Computed values

Formula	Space group	Theory	Remark	Energy of mixing from Ta2CrFe3 and Ta2CrRu3 in the R-3m structure [meV/atom]
Ta2CrFeRu2	C2/m	GGA-PBEsol	doubtful: the cell and its end members may not have kept one structure	-5.273